According to r2SCAN+U, SrCa7Mn8O23 (Pm) has a magnetic moment per atom of 0.67 μB per atom.

According to r2SCAN, La2AlSn (#11) has a magnetic moment per atom of 0.26 μB per atom.

According to r2SCAN+rVV10, LiSrPuCl6 (#163) has a magnetic moment per atom of 0.56 μB per atom.

At the r2SCAN+rVV10 level, Pb2OsF8 (#2) shows a magnetic moment per atom of 0.00 μB per atom.

According to r2SCAN, VPdPt2 (P4/mmm) has a magnetic moment per atom of 0.33 μB per atom.

At the r2SCAN level, YCr2C2 (#70) shows a magnetic moment per atom of 0.00 μB per atom.

According to r2SCAN, NiIr2Pt (Pmm2) has a magnetic moment per atom of 0.18 μB per atom.

At the r2SCAN level, ordered Sc3In0.5Al0.5 (#123) shows a magnetic moment per atom of 0.46 μB per atom.

According to r2SCAN, Cs2NpF8 (#139) has a magnetic moment per atom of 0.09 μB per atom.

At the r2SCAN level, Np3Se4 (#220) shows a magnetic moment per atom of 1.86 μB per atom.

According to r2SCAN+U+rVV10, Ti2VCl6 (#12) has a magnetic moment per atom of 0.00 μB per atom.

At the r2SCAN+rVV10 level, RbGd2CuTe4 (#63) shows a magnetic moment per atom of 0.00 μB per atom.